RPBE//rev-vdW-DF2 predicts that the reaction Ru(acac)3* → Ru(CH₃C(O)CHC(CH₂)O)(acac)2* + H* on Ru(0001) precovered with 5.7 CO per nm² (1.59 nm² cell, acac: acetylacetonate) has an energy of the transition state less that on the clean surface, both relative to the gas of 1.37 eV.
r2SCAN+rVV10//rev-vdW-DF2 predicts that the reaction chd* → cyclo[CH2CHCHCHCHCH]* + H* on Rh(111) precovered with 9.9 F per nm² (1.01 nm² cell, chd: 1,3-cyclohexadiene) (remark: the same calculation in rev-vdW-DF2 missed its lab check on clean surfaces' barriers; the slab's lower magnetic state isn't used; the clean surface's value is doubtful) has an energy of the transition state less that on the clean surface, both relative to the gas of -0.27 eV.